Computed values

wurtzite GaN, pair made of an Al-on-Ga substitution and a Cd-on-Ga substitution (AlGa–CdGa), charge 0, spin 1/2, about Cs symmetry, nucleus: Ga with 4 N at 1.93 to 1.95 Å, 1.94 Å from the atom with the most spin, mean of 2 alike / HSE06 (remark: the isotropic part lacks core polarization) / gallium-69 contact hyperfine constant -93.7 MHz / dipolar hyperfine coupling T(⁶⁹Ga) (A∥ = A_iso + 2T) 1.41 MHz
near-interface Ga vacancy, SiO2 on the polar faces of Al0.25Ga0.75N, Al0.25Ga0.75N side of interface 1 (metal face (0001), against SiO2), 3.2 Å deep, coordinated by 4 N / HSE06 (remark: one site in one model; this method missed its lab check; includes rebonding) / ET,vert(-1→-2) − EV(Al0.25Ga0.75N) 2.82 eV / reorganisation energy released in charge state -2 after vertical charge transition from -1 0.79 eV / ET,vert(-2→-1) − EV(Al0.25Ga0.75N) 1.46 eV / reorganisation energy released in charge state -1 after vertical charge transition from -2 0.57 eV / mass-weighted atomic displacement on charge capture or emission, ΔQ (-1/-2) 5.2 amu^½ Å
H-terminated diamond(111), reaction Cl(g) + H* → HCl(g) (abstraction by a radical) at a surface C atom, 0.88 nm² surface cell / RPBE//r²SCAN+rVV10 (remark: not checked against measurements) / energy of adsorption before reaction, with negative values for bound states -1.07 eV / reaction energy from separated reactants to separated products -0.27 eV
electron-impact cracking of TiCl3(NCO) gas to TiCl3⁺ + NCO + 2e⁻ / CCSD(T)//ωB97X-D3(BJ) (remark: not checked against measurements; some of this molecule's thresholds have a large triples correction) / thermodynamic energy threshold E_thr at 0 K 13.05 eV